{"compound": "Au2AgZn4", "space_group": "R-3m", "system": "(0001) surface, 20.7 Å film", "method": "HSE12s", "calculated band gap Eg [eV]": 0.00}
{"compound": "Sc2Se3(010)", "space_group": "P21/m", "system": "5.7 Å film", "method": "HSE03", "calculated band gap Eg [eV]": 1.86, "lab value": "bulk Sc2Se3 (Fddd): band gap = 2.13 eV"}
{"compound": "Ca2NCl", "space_group": "P63/mmc", "system": "(11-20) surface, 9.0 Å film", "method": "r²SCAN+D3(BJ)", "remark": "doubtful: the result may owe much to the strain of another method's geometry", "calculated band gap Eg [eV]": 1.77}
{"compound": "ZrPdNiSn", "space_group": "F-43m", "method": "PBEsol", "calculated band gap Eg [eV]": 0.00}
{"compound": "ordered YPt2In0.5Ga0.5(10-10)", "space_group": "P-3m1", "system": "11.5 Å film", "method": "optB86b-vdW", "calculated band gap Eg [eV]": 0.00}
{"compound": "SrYCuS3", "space_group": "P21/m", "method": "HSE06", "calculated band gap Eg [eV]": 1.75}
{"compound": "TiMnFeCo(110)", "space_group": "F-43m", "system": "6.1 Å film", "method": "PBEsol", "remark": "doubtful", "calculated band gap Eg [eV]": 0.00}
{"compound": "Ge3SSeTe(010)", "space_group": "Cm", "system": "7.9 Å film", "method": "HSEsol", "calculated band gap Eg [eV]": 1.15}
{"compound": "RbMgIrCl6(11-20)", "space_group": "P312", "system": "12.5 Å film", "method": "HSE06", "calculated band gap Eg [eV]": 2.50}
{"compound": "LaRhSi", "space_group": "P213", "method": "HSE06", "calculated band gap Eg [eV]": 0.00, "lab value": "band gap = 0 eV (cubic, a metal, no gap)"}
{"compound": "Pd5Zn2Al(100)", "space_group": "I4/mmm", "system": "4.0 Å film", "method": "HSE06", "calculated band gap Eg [eV]": 0.00}
{"compound": "BaZnSe2", "space_group": "P42/m", "method": "HSE03+SOC", "calculated band gap Eg [eV]": 2.64}
{"compound": "ScCuSSe(100)", "space_group": "C2/m", "system": "18.6 Å film", "method": "HISS", "calculated band gap Eg [eV]": 2.14}
{"compound": "Co4Pd", "space_group": "P-3m1", "method": "LDA", "calculated band gap Eg [eV]": 0.00}
{"compound": "ordered Cs0.5Rb0.5ZnP(11-20)", "space_group": "P-3m1", "system": "8.1 Å film", "method": "HLE16", "calculated band gap Eg [eV]": 2.01}
{"compound": "PtAg2Cu3(11-20)", "space_group": "R3m", "system": "4.1 Å film", "method": "PBEsol", "calculated band gap Eg [eV]": 0.00}